Q: What does PBEsol + defect scattering theory give for a silicon antisite on the palladium site (Si<sub>Pd</sub>) in palladium monosilicide (Pnma, No. 62) (remark: not checked against measurements)?
A: The direction-averaged residual resistivity per atomic percent in the dilute limit is 32.4 μΩ cm per at.%.

Q: What does scalar-relativistic r2SCAN give for the rhodium–hafnium neutral-atom pair in isolation (lowest electronic state found, head-on collision, vs. center-of-mass energy) (remark: not checked against measurements)?
A: The apsis of the collision at 300 eV is 0.935 Å, the apsis of the collision at 1000 eV is 0.713 Å and the apsis of the collision at 3000 eV is 0.526 Å.

Task: estimate the r²SCAN result for HfO<sub>2</sub>:(La,Nb) in the polar Pca2₁ phase, on 6.25% and 6.25% of cation sites respectively ((001) film, equibiaxial strain -2%, one SQS realization, cell contents Hf<sub>28</sub>La<sub>2</sub>Nb<sub>2</sub>O<sub>64</sub>) (remark: not checked against measurements).
Answer: calculated E<sub>gap</sub> (counting any defect levels) 3.5 eV

Q: What does r²SCAN give for a free-standing 1.24 nm diameter [100] nanowire of tantalum monoarsenide (I4<sub>1</sub>md, No. 109) (24-atom Ta<sub>12</sub>As<sub>12</sub> repeat unit) (remark: partly reconstructed from the ideal cut; magnetic here, unlike the bulk, perhaps spuriously)?
A: The average change in bond distances from the unrelaxed bulk cut to the optimized geometry is 3.1 % and the largest center-to-center distance between atoms across the nanowire is 12.9 Å.

Q: What does HSE06 (partly with r2SCAN force constants) + T-matrix and Boltzmann transport give for tin on the silicon site (Sn<sub>Si</sub>) in 4H-carborundum (4H structure, uncharged defect at the h site of the Si sublattice, mean over all directions) (remark: the same calculation in r2SCAN missed its lab check; from a small supercell, whose images affect the defect strongly)?
A: The phononic thermal conductivity at 300 K with 1 × 10¹⁷ defects per cubic centimeter is 466 W/m-K, the lattice component of the thermal conductivity at 300 K with 1 × 10¹⁸ defects per cm³ is 430 W/m-K, the κ<sub>lat</sub>(300 K) at a defect concentration of 1×10¹⁹ cm⁻³ is 328 W/m-K and the lattice contribution to the thermal conductivity at 300 K with 1 × 10²⁰ defects per cm³ is 175 W/m-K.

Q: What does r2SCAN+rVV10 give for one He atom in a-HfAl<sub>2</sub>O<sub>5</sub> (passing through a ring of 2 Al, 2 Hf and 4 O at one periodic cell's bottleneck, centred 1.59 Å from the nearest atom of the undisturbed structure, closest contact 1.99 Å between He of the gas and O of the glass) (remark: a learned potential made the glass)?
A: The hop length is 4.9 Å, the net displacement of the most displaced host atom in the barrier-crossing event is 0.1 Å, the activation energy for that single hop out of the shallower well (coarser computational settings) is 1.07 eV and the ΔE‡ for that one hop from the deeper to the shallower site (coarser settings) is 1.40 eV.

Q: What does r²SCAN give for interstitial H in amorphous In-Ga-Zn oxide (In:Ga:Zn = 1:3:6) (charge -1, with H bonded to Zn at 1.65 Å, Zn at 1.70 Å, and 2.32 Å from the nearest O) (remark: a learned potential made the glass; this method's wavenumbers just missed their lab check)?
A: The ω<sub>max</sub> of H (harmonic) is 1447 cm⁻¹ and the Bader atomic charge of H is -0.40 e.

Task: estimate the HSE06 (relaxed in HSE06) result for oxygen vacancy in amorphous Ga–Zn–O (Ga:Zn = 2:1) (electron chemical potential at the CBM, ½O<sub>2</sub> as the reservoir) (remark: a learned potential made the glass; not checked against measurements).
Answer: standard deviation across samples of the minimum formation energy over all sites, charge +2 0.30 eV and standard deviation across samples of the minimum formation energy over all sites, charge 0 0.16 eV

Q: What does transition-state theory on rev-vdW-DF2//r2SCAN+rVV10 give for the reaction Si3H8(g) + H* → Si2H5* + SiH4(g) (exchange with a surface group; the molecule's Si atom gives one of its own H atoms to the leaving group, and takes the surface's) at a surface Si atom on H-covered Si(001)-2×1 (2.36 nm² cell) (remark: not checked against measurements)?
A: The log10 k<sub>ads</sub>→TS (k in s⁻¹) at 800 °C is 5.6 and the log10 k<sub>ads</sub>→TS (k in s⁻¹) at 1000 °C is 6.7.

Q: What does B2GP-PLYP-D3(BJ)//ωB97X-D3(BJ) give for the gas-phase ion-pair formation e⁻ + Ge(SH)2 → Ge(SH)⁺ + SH⁻ + e⁻ (remark: not checked against measurements)?
A: The thermochemical reaction threshold ΔE(0 K) is 8.38 eV.

Task: estimate the DD-PBE0 result for Cl on O's site in amorphous In-Zn oxide (In:Zn = 1:2) (at an O site originally bonded to Zn at 1.88 Å, In at 2.03 Å, In at 2.05 Å) (remark: a learned potential made the glass; not checked against measurements; one site in one model; includes a lasting rearrangement of the glass).
Answer: O vacancy filling energy relative to ½Cl<sub>2</sub> (q = 0 empty, q = +1 filled, E<sub>F</sub> at the CBM, negative if exothermic) -1.01 eV and O vacancy filling energy relative to ½Cl<sub>2</sub> (q = +2 empty, q = +1 filled, E<sub>F</sub> at the CBM, negative if exothermic) -2.67 eV

Q: What does HSE06-D3(BJ)//r2SCAN+rVV10 give for the reaction C5H9O2* + H2 → tBuCOOH + H* at a full inhibitor layer of pivalic acid (bound by tBuCOOH + OH* → C5H9O2* + H2O; 3.6 per nm²) on amorphous Al2O3 with 7.2 OH per nm² (1.11 nm² cell) (remark: r2SCAN+rVV10 missed its lab check on layers' densities and losses; one patch of a glass that a learned potential made; the slab has a lower form)?
A: The reaction energy from the separated reactants to the adsorbed products is 0.77 eV, the reaction energy from the separated reactants to the separated products is 2.00 eV and the energy required to desorb the gaseous product is 1.23 eV.

Task: estimate the transition-state theory on r2SCAN+rVV10 result for the reaction HfCl4 → HfCl3* + Cl* at a full inhibitor layer of (dimethylamino)trimethylsilane (bound by SiMe3(NMe2) → SiC3H9* + C2H6N*; 0.8 per nm²) on bare noncrystalline HfO<sub>2</sub> (1.19 nm² periodic slab, gas held at 10 Pa) (remark: not checked against measurements; from a constrained structure, not a true saddle; one patch of a glass that a learned potential made; with estimated vibrations).
Answer: log10(ν / s⁻¹) of the reaction out of the adsorbed state at 250 °C 12.9 and log10(k/s⁻¹) from the adsorbed state at 250 °C 12.1

Q: What does RPBE + harmonic transition-state theory on rescaled r2SCAN geometries and vibrations give for diffusion of interstitial oxygen in tantalum monocarbide (Fm-3m, No. 225) (remark: not checked against measurements; most of the impurity would be trapped at vacancies, so a measured diffusivity would be lower)?
A: The base-10 logarithm of the diffusivity D (m²/s) at 100 °C is -18.4, the base-10 logarithm of the diffusivity D (m²/s) at 400 °C is -13.2, the base-10 logarithm of the diffusivity D (m²/s) at 800 °C is -10.8, the activation energy for diffusion from the Arrhenius slope at 400 °C is 0.87 eV and the log10 of the diffusion pre-exponential factor D<sub>0</sub> (m²/s) at 400 °C is -6.7.

Q: What does binary-encounter-Bethe (BEB) theory on Hartree-Fock orbitals with an ωB97M-V threshold give for gaseous SiMe(NCO) (name: (isocyanato)(methyl)silicon) (remark: not checked against measurements)?
A: The rate coefficient for ionization by electron impact (Maxwell–Boltzmann distribution, k_BT_e = 2 eV) is 3.9e-16 m³/s, the rate coefficient for ionization by electron impact (Maxwell–Boltzmann distribution, k_BT_e = 3 eV) is 2.5e-15 m³/s, the rate coefficient for ionization by electron impact (Maxwell–Boltzmann distribution, k_BT_e = 5 eV) is 1.4e-14 m³/s and the rate coefficient for ionization by electron impact (Maxwell–Boltzmann distribution, k_BT_e = 10 eV) is 7.1e-14 m³/s.

Q: What does CCSD(T)//ωB97X-D3(BJ) give for the gas-phase dissociation MgH(NH2) → MgH + NH2 (remark: not checked against measurements)?
A: The energy required to break the bond at T = 0 K is 3.66 eV.

Q: What does HSE06+D3(BJ) give for a Se vacancy with added 2 H near the interface of amorphous HfO2 on monolayer WSe2 (1.6 Å inside the WSe<sub>2</sub> monolayer, measured from interface 1) (remark: one site in one model)?
A: The total spin magnetization in charge state +1 is 1 μB and the maximum on-site spin moment from Hirshfeld partitioning, on W, charge state +1 is 0.74 μB.

Q: What does transition-state theory on optB88-vdW//r2SCAN+rVV10 give for trimethoxy(propyl)silane adsorbed on AlN(0001) fully covered by NH<sub>2</sub> and NH<sub>3</sub> in a 3:1 ratio, one per top Al site (1.00 nm² periodic slab, gas held at 10 Pa) (remark: not checked against measurements; the polar slab has an unscreened field)?
A: The log10 of the equilibrium fractional coverage by the intact molecule at 250 °C, ignoring reactions is -5.4.

Task: estimate the optB88-vdW//rev-vdW-DF2 result for the hafnium monosilicide(201) surface (Pnma, No. 62) (outer planes as cut: Hf/Hf/HfSi/Si at depths of 0.0/0.1/0.7/1.4 Å, axes: 6.9 × 3.8 × 5.2 Å) (remark: not checked against measurements).
Answer: surface energy per unit area (at mid-range chemical potentials) 2.6 J m⁻²

Task: estimate the a mean-field microkinetic model on r2SCAN+rVV10//rev-vdW-DF2 (worse than guessing on published processes) result for the thermal ALD cycle for RuAl on the Al-terminated (100) face of RuAl with RuO<sub>4</sub> in the first half-cycle and AlH<sub>3</sub>(N(CH<sub>3</sub>)<sub>3</sub>) in the second (doses: 10 Pa for 2 s then 100 Pa for 10 s, with 5 s purges) (remark: this model missed its lab check; saturation is unsure, as dense layers rebuild the surface; no growth of RuAl, with solid Al2O3 favoured; that may be false, as this functional puts deposition too far uphill; the co-reactant alone keeps depositing its own metal; not yet steady).
Answer: net Al gain per ALD cycle at a substrate temperature of 300 °C 0.098 atoms/nm² and net Ru gain per ALD cycle at a substrate temperature of 300 °C 0.00 atoms/nm²

Task: estimate the transition-state theory on r2SCAN+rVV10 result for one NO molecule in fluorosilicate glass (SiOF) with 7% F (modelled as Si36F8O68) (remark: not checked against measurements; the glass is a bond-switching model; the search can miss sites where the gas takes an electron or reacts; uncertain by an order of magnitude or more; a real film may be far more permeable; in some cells a lower path may be missing).
Answer: median log10 gas permeability over 5 cells (mol·m⁻¹·s⁻¹·Pa⁻¹, dilute limit, 25 °C) -21.2, median log10 gas permeability over 5 cells (mol·m⁻¹·s⁻¹·Pa⁻¹, dilute limit, 200 °C) -18.9, median log10 gas permeability over 5 cells (mol·m⁻¹·s⁻¹·Pa⁻¹, dilute limit, 400 °C) -17.7 and median log10 gas permeability over 5 cells (mol·m⁻¹·s⁻¹·Pa⁻¹, dilute limit, 900 °C) -16.4

Task: estimate the PBE0-D3(BJ)//ωB97X-D3(BJ) result for the gas-phase ion-pair formation e⁻ + AlF3(NHMe2) → AlF3⁻ + HNMe2⁺ + e⁻ (remark: not checked against measurements).
Answer: thermochemical reaction threshold ΔE(0 K) 8.90 eV

Q: What does r²SCAN give for a-HfO<sub>2</sub>/a-InGa<sub>3</sub>Zn<sub>2</sub>O<sub>8</sub> interface with a nearby oxygen vacancy (2.5 Å into the amorphous InGa3Zn2O8 from interface 1, total charge +2, reaction: H in the O vacancy + H on a nearby anion → the vacancy + H2) (remark: one path at one site in one model; only H's modes are counted; not checked against measurements)?
A: The zero-point energy correction to the forward activation energy, with hydrogen is -0.120 eV, the zero-point energy contribution to the forward reaction barrier for deuterium is -0.085 eV, the ZPE correction to the reverse activation energy (H) is -0.035 eV, the zero-point energy correction to the reverse barrier for deuterium is -0.025 eV, the ΔE<sub>ZPE</sub> (reaction, H) is -0.085 eV and the reaction ZPE change, products minus reactants, with D is -0.060 eV.

Task: estimate the r2SCAN+rVV10 result for an SnS-type monolayer of SnS at the transition state of uniform polarization reversal (doped by two symmetric gates, carriers at 300 K, atoms held fixed) (remark: not checked against measurements).
Answer: electronic free energy relative to its polar form with 10×10¹³ holes per cm² 89.37 meV per 4-atom cell, electronic free energy relative to its polar form with 3×10¹³ holes per cm² 91.76 meV per 4-atom cell, electronic free energy relative to its polar form with 1×10¹³ holes per cm² 93.66 meV per 4-atom cell, electronic free energy relative to its polar form with no carriers 95.31 meV per 4-atom cell, electronic free energy relative to its polar form with 1×10¹³ electrons per cm² 89.15 meV per 4-atom cell and electronic free energy relative to its polar form with 3×10¹³ electrons per cm² 80.00 meV per 4-atom cell